Simulation summary

Q: What does HSE06 give for Ge₂O₆Sn (P4₂/mnm, No. 136)?
A: The energy of formation is -1.66 eV/atom.

Q: What does r2SCAN give for the Ru-Al compound RuAl₂ (P6₂22, No. 180)?
A: The energy of formation is -0.75 eV/atom.

Task: estimate the rev-vdW-DF2 result for AuGe₂ (gold germanide) (Pbca, No. 61).
Answer: energy of formation 0.04 eV/atom

Q: What does r2SCAN give for LiWN₂ (lithium tungsten nitride) (P6₃/mmc, No. 194)?
A: The energy of formation is -0.69 eV/atom.

Q: What does r2SCAN give for the Nb-W compound Nb₃W (P4/mmm, No. 123)?
A: The energy of formation is -0.01 eV/atom.

Task: estimate the r2SCAN result for Tb₅YN₄ (terbium yttrium nitride) (P-3m1, No. 164).
Answer: energy of formation -1.53 eV/atom

Task: estimate the r²SCAN+rVV10 result for ordered Zn₆Ga₀.₅Al₁.₅Sb₄Te₅ (P1, No. 1).
Answer: energy of formation -0.34 eV/atom

Q: What does r2SCAN give for Bi₂O₅Te (Cm, No. 8)?
A: The energy of formation is -1.21 eV/atom.

Task: estimate the r2SCAN result for TeO2 (P3221).
Answer: energy of formation -0.92 eV/atom
When TeO2 (P41212) is measured, the formation enthalpy is -322.6 kJ/mol, or -1.115 eV/atom (298 K).

Task: estimate the r²SCAN+rVV10 result for K₂SrHgSb₂ (potassium strontium mercury antimonide) (Pmc2₁, No. 26).
Answer: energy of formation -0.73 eV/atom

Task: estimate the r2SCAN result for InHfN₂ (indium hafnium nitride) (R-3m, No. 166).
Answer: energy of formation -0.74 eV/atom

Q: What does r²SCAN+rVV10 give for CaGeSe₂ (Pm, No. 6)?
A: The energy of formation is -1.25 eV/atom.